Simulation summary

gallium(III) arsenide, Pt interstitial defect, charge +1, spin 1/2, about C1 symmetry, nucleus: As with 4 Ga at 2.45 to 2.46 Å, 3.77 Å from the atom with the most spin
functional: PBEsol on HSE06 geometries
remark: the isotropic part lacks core polarization; in a test radical the isotropic part was over 25% off the all-electron value
isotropic part of the ⁷⁵As hyperfine interaction: 19.2 MHz
axial hyperfine interaction parameter b for ⁷⁵As (where A∥ = a + 2b): 6.29 MHz